DFT results

formula & symmetry & theory & result \\
\hline
KCu₃O₄ & P4/mmm & r2SCAN meta-GGA & largest atomic magnetic moment 0.53 μ_B; spontaneous magnetization 0.00 T; ferromagnetic stabilization energy relative to the lowest competing magnetic order -99 meV per magnetic atom \\
LaZrSbO6 & P6322 & r2SCAN meta-GGA & magnetic moment per atom 0.00 μB per atom \\
K₃Bi₄Se₈ & R-3m & r2SCAN+rVV10 & E_f -0.76 eV atom⁻¹ \\
TlPbBr₃ & Cmcm & r2SCAN+rVV10 & V/N 33.9 Å3/atom \\